First-principles data

Q: What does PBEsol on HSE06 geometries give for a pair made of a Zr substitutional on Ga and a Be substitutional on Ga in β-gallium(III) oxide (#12) (charge +1, spin 1/2, on the Ga site with 4 O at a mean 1.84 Å and the Ga site with 6 O at a mean 2.00 Å, about C1 symmetry, nucleus: Ga with 6 O at 1.92 to 2.11 Å, 2.11 Å from the atom with the most spin)?
A: The ⁶⁹Ga quadrupole coupling constant is 17.5 MHz and the N↑ − N↓ in the atom's Voronoi cell is -0.006 electrons.

Task: estimate the r2SCAN on HSE06 geometries result for an Os substitutional on Ga in gallium(III) nitride (GaN) (charge 0, spin 1/2, about Cs symmetry, nucleus: Ga with 4 N at 1.95 to 1.96 Å, 3.21 Å from the atom with the most spin).
Answer: ⁶⁹Ga quadrupole coupling constant 4.12 MHz and N↑ − N↓ in the atom's Voronoi cell 0.007 electrons